DFT results

formula & space group & system & functional & remark & highest-frequency Γ mode without LO–TO splitting [1/cm] \\
\hline
trigonal TiW$_{2}$O$_{8}$ & No. 164 & - & PET-OMat-S+D3(BJ) (machine-learned potential) & without LO-TO splitting & 1012 \\
trigonal CV$_{2}$ & No. 164 & - & HISS & without LO-TO splitting & 736 \\
CdZn2HgSeTe3 & Cm & +2% biaxial strain in the (001) plane & PET-OMAD-S+D3(BJ) (machine-learned potential) & without LO-TO splitting & 197 \\
orthorhombic Rb$_{4}$AlGa$_{3}$Si$_{2}$Ge$_{2}$ & No. 44 & - & PET-MAD-S 1.6+D3(BJ) (machine-learned potential) & without LO-TO splitting & 443 \\